Simulation summary

Mo (110), bare, MoCl5 adsorbed on a full inhibitor layer of acetylacetone (enol) (bound by Hacac → C5H7O2* + ½ H2; 3.3 per nm²), less one molecule per cell,, 1.54 nm² cell | transition-state theory on rev-vdW-DF2//r2SCAN+rVV10 (remark: not checked against measurements; with estimated vibrations) | Arrhenius activation energy of molecular desorption at 400 °C: 2.78 eV | log10 of the rate constant for non-dissociative desorption in s⁻¹ at 250 °C: -8.8 | log10 of the rate constant for non-dissociative desorption in s⁻¹ at 400 °C: -2.8 | log10 of the rate constant for non-dissociative desorption in s⁻¹ at 550 °C: 1.0
amorphous Si3N4 with 4.3 NH2 and 4.3 NH per 100 Å² of surface, (tert-butyl)phosphine adsorbed, 1.16 nm² cell | transition-state theory on rev-vdW-DF2//r2SCAN+rVV10 (remark: not checked against measurements; one patch of a glass that a learned potential made; the slab has a lower form) | Arrhenius activation energy of molecular desorption at 250 °C: 0.36 eV | log10 of the rate constant for non-dissociative desorption in s⁻¹ at 150 °C: 11.9 | log10 of the rate constant for non-dissociative desorption in s⁻¹ at 250 °C: 12.7
a-HfO2 with a surface OH coverage of 6.7 per nm², bis(cyclopentadienyl)dimethylhafnium adsorbed on a full inhibitor layer of acetylacetone (enol) (bound by Hacac + OH* → C5H7O2* + H2O; 3.3 per nm²), less one molecule per cell,, 1.19 nm² cell | transition-state theory on ωB97M-V//r2SCAN+rVV10 (remark: not checked against measurements; one patch of a glass that a learned potential made; with estimated vibrations) | Arrhenius activation energy of molecular desorption at 250 °C: 0.61 eV | log10 of the rate constant for non-dissociative desorption in s⁻¹ at 150 °C: 10.5 | log10 of the rate constant for non-dissociative desorption in s⁻¹ at 250 °C: 11.9 | log10 of the rate constant for non-dissociative desorption in s⁻¹ at 350 °C: 12.9
a-Al2O3 with a surface OH coverage of 7.2 per nm², MoCl5 adsorbed on a full inhibitor layer of 1-octanethiol (bound by OctSH + OH* → C8H17S* + H2O; 4.5 per nm²), less one molecule per cell,, 1.11 nm² cell | transition-state theory on rev-vdW-DF2//r2SCAN+rVV10 (remark: not checked against measurements; one patch of a glass that a learned potential made; the slab has a lower form; with estimated vibrations) | Arrhenius activation energy of molecular desorption at 400 °C: 1.02 eV | log10 of the rate constant for non-dissociative desorption in s⁻¹ at 250 °C: 9.6 | log10 of the rate constant for non-dissociative desorption in s⁻¹ at 400 °C: 11.8 | log10 of the rate constant for non-dissociative desorption in s⁻¹ at 550 °C: 13.2
amorphous SiO2 with 4.1 OH per nm², MoOCl4 adsorbed on a full inhibitor layer of trimethoxy(propyl)silane (bound by Si(nPr)(OMe)3 + H* → SiC5H13O2* + CH4O; 2.8 per nm²), less one molecule per cell,, 1.45 nm² cell | transition-state theory on optB88-vdW//r2SCAN+rVV10 (remark: not checked against measurements; one patch of a glass that a learned potential made; the slab has a lower form; with estimated vibrations) | Arrhenius activation energy of molecular desorption at 400 °C: 1.08 eV | log10 of the rate constant for non-dissociative desorption in s⁻¹ at 250 °C: 6.1 | log10 of the rate constant for non-dissociative desorption in s⁻¹ at 400 °C: 8.5 | log10 of the rate constant for non-dissociative desorption in s⁻¹ at 550 °C: 9.9
W (110), bare, MoOCl4 adsorbed on a full inhibitor layer of butanal (bound by butanal → C4H7O* + ½ H2; 4.0 per nm²), 1.48 nm² cell | transition-state theory on r2SCAN+rVV10 (remark: not checked against measurements; it binds more strongly between the inhibitors; rates may be too high at low temperature; the adsorbed precursor is ionized, so this holds only at about one per cell; with estimated vibrations) | Arrhenius activation energy of molecular desorption at 400 °C: 1.22 eV | log10 of the prefactor of molecular desorption in s⁻¹ at 400 °C: 16.6 | log10 of the rate constant for non-dissociative desorption in s⁻¹ at 250 °C: 4.8 | log10 of the rate constant for non-dissociative desorption in s⁻¹ at 400 °C: 7.5 | log10 of the rate constant for non-dissociative desorption in s⁻¹ at 550 °C: 9.1
amorphous WO3 with 4.1 OH per nm² (a model of tungsten's native oxide), carrying the product of O-H* + Ru(EtCp)2 → O-Ru(EtCp)* + EtCpH, H2 adsorbed, 1.46 nm² cell | transition-state theory on HSE06-D3(BJ)//r2SCAN+rVV10 (remark: not checked against measurements; one patch of a glass that a learned potential made) | Arrhenius activation energy of molecular desorption at 250 °C: 0.36 eV | log10 of the rate constant for non-dissociative desorption in s⁻¹ at 150 °C: 11.1 | log10 of the rate constant for non-dissociative desorption in s⁻¹ at 250 °C: 11.9 | log10 of the rate constant for non-dissociative desorption in s⁻¹ at 350 °C: 12.4 | log10 of the rate constant for non-dissociative desorption in s⁻¹ at 450 °C: 12.8
clean TiN(100), MoCl5 adsorbed on a full inhibitor layer of pyrrole (bound by pyrrole → C4H4N* + ½ H2; 3.9 per nm²), less one molecule per cell,, 1.78 nm² cell | transition-state theory on optB88-vdW//r2SCAN+rVV10 (remark: not checked against measurements; with estimated vibrations) | Arrhenius activation energy of molecular desorption at 400 °C: 2.41 eV | log10 of the rate constant for non-dissociative desorption in s⁻¹ at 250 °C: -3.9 | log10 of the rate constant for non-dissociative desorption in s⁻¹ at 400 °C: 1.3 | log10 of the rate constant for non-dissociative desorption in s⁻¹ at 550 °C: 4.5
Cu (111), bare, RuO4 adsorbed on a full inhibitor layer of iodoethane (bound by EtI → C2H5* + I*; 2.7 per nm²), 1.48 nm² cell | transition-state theory on r2SCAN+rVV10 (remark: not checked against measurements; with estimated vibrations) | Arrhenius activation energy of molecular desorption at 250 °C: 3.00 eV | log10 of the prefactor of molecular desorption in s⁻¹ at 250 °C: 17.0 | log10 of the rate constant for non-dissociative desorption in s⁻¹ at 150 °C: -18.8 | log10 of the rate constant for non-dissociative desorption in s⁻¹ at 250 °C: -11.9 | log10 of the rate constant for non-dissociative desorption in s⁻¹ at 350 °C: -7.3
Ru (0001), bare, HfCl4 adsorbed on a full inhibitor layer of diethyl sulfide (bound by Et2S → C2H5S* + C2H5*; 2.5 per nm²), 1.57 nm² cell | transition-state theory on optB88-vdW//r2SCAN+rVV10 (remark: not checked against measurements; the inhibitors move aside, over an unknown barrier; with estimated vibrations) | Arrhenius activation energy of molecular desorption at 250 °C: 1.51 eV | log10 of the rate constant for non-dissociative desorption in s⁻¹ at 150 °C: -0.4 | log10 of the rate constant for non-dissociative desorption in s⁻¹ at 250 °C: 3.1 | log10 of the rate constant for non-dissociative desorption in s⁻¹ at 350 °C: 5.4
hydroxylated monoclinic ZrO2(-111), with 4.5 bridging OH per nm², H2O adsorbed on a full inhibitor layer of bis(dimethylamino)dimethylsilane (bound by SiMe2(NMe2)2 + H* → SiC4H12N* + C2H7N; 2.3 per nm²), 1.33 nm² cell | transition-state theory on optB88-vdW//r2SCAN+rVV10 (remark: r2SCAN+rVV10 missed its lab check on layers' densities and losses) | Arrhenius activation energy of molecular desorption at 250 °C: 0.86 eV | log10 of the rate constant for non-dissociative desorption in s⁻¹ at 150 °C: 6.4 | log10 of the rate constant for non-dissociative desorption in s⁻¹ at 250 °C: 8.3 | log10 of the rate constant for non-dissociative desorption in s⁻¹ at 350 °C: 9.7 | log10 of the rate constant for non-dissociative desorption in s⁻¹ at 450 °C: 10.6
Co (0001), bare, MoCl5 adsorbed on a full inhibitor layer of aniline (bound by aniline → C6H6N* + ½ H2; 2.0 per nm²), 1.47 nm² cell | transition-state theory on r2SCAN+rVV10 (remark: not checked against measurements; the inhibitors move aside, over an unknown barrier; with estimated vibrations) | Arrhenius activation energy of molecular desorption at 400 °C: 3.46 eV | log10 of the prefactor of molecular desorption in s⁻¹ at 400 °C: 17.9 | log10 of the rate constant for non-dissociative desorption in s⁻¹ at 250 °C: -15.5 | log10 of the rate constant for non-dissociative desorption in s⁻¹ at 400 °C: -8.0 | log10 of the rate constant for non-dissociative desorption in s⁻¹ at 550 °C: -3.3
bare TiC(100), MoO2Cl2 adsorbed, 1.21 nm² cell | transition-state theory on r2SCAN+rVV10 (remark: not checked against measurements) | Arrhenius activation energy of molecular desorption at 250 °C: 3.51 eV | log10 of the prefactor of molecular desorption in s⁻¹ at 250 °C: 19.5 | log10 of the rate constant for non-dissociative desorption in s⁻¹ at 150 °C: -22.4 | log10 of the rate constant for non-dissociative desorption in s⁻¹ at 250 °C: -14.4 | log10 of the rate constant for non-dissociative desorption in s⁻¹ at 350 °C: -9.0 | log10 of the rate constant for non-dissociative desorption in s⁻¹ at 450 °C: -5.1
a-TiO2 with a surface OH coverage of 4.1 per nm², MoCl5 adsorbed on a full inhibitor layer of acetylacetone (enol) (bound by Hacac + OH* → C5H7O2* + H2O; 2.0 per nm²), 1.46 nm² cell | transition-state theory on r2SCAN+rVV10 (remark: not checked against measurements; one patch of a glass that a learned potential made; with estimated vibrations) | Arrhenius activation energy of molecular desorption at 400 °C: 0.74 eV | log10 of the prefactor of molecular desorption in s⁻¹ at 400 °C: 16.5 | log10 of the rate constant for non-dissociative desorption in s⁻¹ at 250 °C: 9.4 | log10 of the rate constant for non-dissociative desorption in s⁻¹ at 400 °C: 11.0 | log10 of the rate constant for non-dissociative desorption in s⁻¹ at 550 °C: 12.0
Pt (111), bare, MoCl5 adsorbed on a full inhibitor layer of acetic acid (bound by AcOH → C2H3O2* + ½ H2; 7.2 per nm²), less one molecule per cell,, 1.67 nm² cell | transition-state theory on rev-vdW-DF2//r2SCAN+rVV10 (remark: not checked against measurements; each molecule is taken to wait as the bound ion; the adsorbed precursor is ionized, so this holds only at about one per cell; with estimated vibrations) | Arrhenius activation energy of molecular desorption at 400 °C: 1.11 eV | log10 of the rate constant for non-dissociative desorption in s⁻¹ at 250 °C: 6.1 | log10 of the rate constant for non-dissociative desorption in s⁻¹ at 400 °C: 8.5 | log10 of the rate constant for non-dissociative desorption in s⁻¹ at 550 °C: 10.0